Calculated properties

Compound & Space group & Case & Theory & Remark & Result \\
\hline
gaseous C6F14 & - & name: perfluorohexane & ωB97M-V//ωB97X-D3(BJ) & - & cation energy change on optimisation from the neutral molecule's geometry -0.65 eV \\
reaction CH* → C* + H* on Si-terminated C54-TiSi2(111) & - & - & rev-vdW-DF2 & - & d(C–H) at the transition state for the bond being cleaved 1.61 Å; magnitude of the TS imaginary frequency with the slab atoms held fixed 1221 cm-1; q$_{ads}$(TS), net Bader charge -2.22 e; zero-point energy contribution to the forward activation barrier -0.15 eV \\
diamond cubic Si & Fd-3m & vacancy of Si next to interstitial H, charge 0, spin 1/2, about Cs symmetry, nucleus: Si with 4 Si at 2.35 to 2.36 Å, 5.89 Å from the atom with the most spin & r2SCAN on HSE06 geometries & - & spin density integrated over the atom's Voronoi cell 0.016 electrons \\
Ge-substituted Pca2₁ ZrO$_{2}$, 3.12% of cation sites & - & fully relaxed, one Zr$_{31}$GeO$_{64}$ SQS, uniform shift-across (SA) switching path through Pbcm, O passing through the cation planes & HSE06 on r2SCAN+rVV10 geometries & - & calculated electronic band gap (at the transition state) 5.19 eV \\
AlMe3 adsorbed on amorphous Si3N4 with 4.3 F and 4.3 NH per nm² & - & intact molecule, surface coverage 0.86 nm^-2 & RPA+rSE@PBEsol//r2SCAN+rVV10 & not checked against measurements; one small patch, and a learned potential made the glass; counts from the monomer, though the vapour can be largely dimers; the surface is metastable, as it has a lower form & ΔE$_{ads}$ (negative means binding) -1.01 eV \\
low-density amorphous InGaZnO$_{4}$ (4.75 g/cm³) & - & O atom (bonded to 1 In, 1 Ga and 1 Zn; 3.73 Å from the defect) at interstitial H (charge +1; as a hydroxyl; nearest metals Ga at 2.2 Å, Zn at 2.3 Å, Zn at 2.4 Å, In at 3.1 Å and Ga at 3.1 Å) & r2SCAN & not checked against measurements; a learned potential made the glass; includes a lasting rearrangement of the glass; without the cell's charged background, about 0.2 eV higher per unit of positive charge; with the core hole its sign may differ & O 1s binding energy shift in the initial-state approximation, relative to the O mean in the pristine film 0.01 eV; initial-state O 1s core-level binding energy shift relative to the same atom in the defect-free structure 0.02 eV \\
Ce-substituted Pca2₁ HfO$_{2}$, 3.12% of cation sites & - & 0 GPa, Hf$_{31}$CeO$_{64}$ quasirandom supercell, single configuration, single domain, 1-axis on the long axis, 3-axis on the polarization vector as defined from cubic fluorite & r2SCAN & not checked against measurements & piezoelectric modulus e$_{33}$ -1.32 C m⁻²; piezoelectric modulus e$_{31}$ -1.81 C m⁻²; piezoelectric modulus e$_{32}$ -1.46 C m⁻²; piezoelectric modulus e$_{15}$ -0.27 C m⁻²; piezoelectric modulus e$_{24}$ 0.63 C m⁻² \\
SrPd$_{3}$O$_{4}$ & Pm$\bar{3}$n, #223 & structure optimized with r2SCAN & PBEsol + Boltzmann transport with a constant relaxation time & the same calculation in r2SCAN missed its lab check on Hall coefficients for a constant mean free path; it has a gap, or nearly one, in some functional, so may be no metal & ordinary Hall coefficient for ω$_{cτ}$ ≪ 1 at 295 K (R$_{H}$ < 0 for electrons) 20.4 ×10⁻¹⁰ m³/C \\